{"compound": "trigonal InAlAsSb", "space_group": "P3m1", "system": "+1.5% (10-10) biaxial strain", "method": "SevenNet-0 (machine-learned potential)", "energy difference ΔE with respect to the unstrained lattice [meV per atom]": 3.038, "⟨σ∥⟩ (tension positive) [GPa]": 1.066}
{"compound": "trigonal GeC", "space_group": "P3m1", "system": "-4.5% (0001) biaxial strain", "method": "r²SCAN", "energy difference ΔE with respect to the unstrained lattice [meV per atom]": 85.36, "⟨σ∥⟩ (tension positive) [GPa]": -27.89}
{"compound": "SrHfNi4Si4", "space_group": "C2/m", "system": "+3% biaxial strain in the (010) plane, other dimensions held", "method": "MACE-MPA-0 (machine-learned potential)", "energy difference ΔE with respect to the unstrained lattice [meV per atom]": 22.35, "⟨σ∥⟩ (tension positive) [GPa]": 7.501}
{"compound": "monoclinic In5GaAsP2Sb3", "space_group": "Pm", "system": "under +1.8% shear between [010] and [001]", "method": "PBEsol+D3(BJ)", "energy difference ΔE with respect to the unstrained lattice [meV per atom]": 0.614, "shear stress component [GPa]": 0.381}